Calculated properties

r²SCAN+rVV10 run on IrNb₃Mo₂Te₈ (#1) finished: mass per unit volume = 7.54 g cm⁻³, energy relative to competing phases = 61 meV/atom, cohesive energy E_c = 4.70 eV per atom, N(E_F) = 0.31 per eV per atom
r²SCAN+rVV10 run on K₃LaF₆ (#206) finished: mass per unit volume = 2.94 g cm⁻³, energy relative to competing phases = 88 meV/atom, cohesive energy E_c = 4.77 eV per atom
r²SCAN run on CuSi2P3 (Cc) finished: mass per unit volume = 3.30 g cm⁻³, energy relative to competing phases = -100 meV/atom, cohesive energy E_c = 4.17 eV per atom
r²SCAN run on Sr₂MgCdAs₂Se (#10) finished: mass per unit volume = 4.76 g cm⁻³, energy relative to competing phases = -3 meV/atom, cohesive energy E_c = 3.47 eV per atom
r²SCAN+rVV10 run on FrGeCl3 (Pm-3m) finished: mass per unit volume = 4.58 g cm⁻³, energy relative to competing phases = 27 meV/atom
r²SCAN run on Ti2Ir2SnTe (I-42d) finished: mass per unit volume = 10.38 g cm⁻³, energy relative to competing phases = -39 meV/atom, cohesive energy E_c = 5.68 eV per atom
r²SCAN+rVV10 run on BaTi₃Bi₅ (#191) finished: mass per unit volume = 8.59 g cm⁻³, energy relative to competing phases = 16 meV/atom, cohesive energy E_c = 3.77 eV per atom, N(E_F) = 0.45 per eV per atom
r²SCAN-L run on V5N6 (P63/mcm) finished: mass per unit volume = 5.71 g cm⁻³, N(E_F) = 0.29 per eV per atom
optB86b-vdW run on PbAu₈O₃(SeO₃)₇ (#1) finished: mass per unit volume = 7.39 g cm⁻³, energy relative to competing phases = 98 meV/atom
r²SCAN+rVV10 run on vanadium monoarsenide (#194) finished: mass per unit volume = 6.47 g cm⁻³, energy relative to competing phases = -81 meV/atom, cohesive energy E_c = 4.67 eV per atom, N(E_F) = 0.30 per eV per atom; vs measured: VAs (Pnma): density 6.28 g/cm³
r²SCAN run on SrIr₂B₂ (#70) finished: mass per unit volume = 10.72 g cm⁻³, energy relative to competing phases = -97 meV/atom, cohesive energy E_c = 6.41 eV per atom, N(E_F) = 0.17 per eV per atom
r²SCAN+rVV10 run on LiGdHg7Zn7Se8S8 (Cm) finished: mass per unit volume = 6.42 g cm⁻³, energy relative to competing phases = 117 meV/atom, cohesive energy E_c = 2.83 eV per atom
r²SCAN run on La₂Co (#140) finished: mass per unit volume = 6.65 g cm⁻³, energy relative to competing phases = 117 meV/atom, cohesive energy E_c = 4.14 eV per atom, N(E_F) = 0.69 per eV per atom
r²SCAN run on Zr₇VNi₈As₈ (#6) finished: mass per unit volume = 8.05 g cm⁻³, energy relative to competing phases = 29 meV/atom, cohesive energy E_c = 5.25 eV per atom, N(E_F) = 0.46 per eV per atom
r²SCAN+rVV10 run on Lu₂Zr₅O₁₃ (#119) finished: mass per unit volume = 7.08 g cm⁻³, energy relative to competing phases = 79 meV/atom, cohesive energy E_c = 7.57 eV per atom
r²SCAN run on beryllium monosulfide (#9) finished: mass per unit volume = 2.23 g cm⁻³, energy relative to competing phases = 74 meV/atom, cohesive energy E_c = 4.52 eV per atom; vs measured: BeS (F-43m): cohesive energy 824 kJ/mol (heats of formation); BeS (ZnS type, F-43m): density 2.36 g/cm³
r²SCAN run on NaLa₂S₃ (#164) finished: mass per unit volume = 4.31 g cm⁻³, cohesive energy E_c = 5.18 eV per atom, N(E_F) = 0.29 per eV per atom
r²SCAN+U run on olivine lithium iron(II) phosphate finished: mass per unit volume = 3.60 g cm⁻³, energy relative to competing phases = -14 meV/atom; vs measured: density 3.6 g/cm³ (triphylite)
r²SCAN+rVV10 run on ordered Hg₀.₂₅Zn₀.₇₅Te (#156) finished: mass per unit volume = 6.34 g cm⁻³, energy relative to competing phases = 22 meV/atom, cohesive energy E_c = 2.39 eV per atom
r²SCAN run on L21 Co₂VGa finished: mass per unit volume = 8.47 g cm⁻³, energy relative to competing phases = -101 meV/atom, cohesive energy E_c = 4.56 eV per atom, N(E_F) = 0.28 per eV per atom
GGA-PBEsol run on Ir₄B₃H (#140) finished: mass per unit volume = 16.38 g cm⁻³, energy relative to competing phases = 315 meV/atom, N(E_F) = 0.32 per eV per atom
r²SCAN+rVV10 run on AgGaTeSe (#24) finished: mass per unit volume = 5.86 g cm⁻³, energy relative to competing phases = 15 meV/atom, cohesive energy E_c = 3.25 eV per atom
r²SCAN run on Ru2AlSi (Fm-3m) finished: mass per unit volume = 8.46 g cm⁻³, energy relative to competing phases = 9 meV/atom, cohesive energy E_c = 5.96 eV per atom, N(E_F) = 0.41 per eV per atom
r²SCAN+U+rVV10 run on Ni2SiO4 (Fd-3m) finished: mass per unit volume = 5.36 g cm⁻³, energy relative to competing phases = -17 meV/atom; vs measured: density 5.35 g/cm³ (spinel)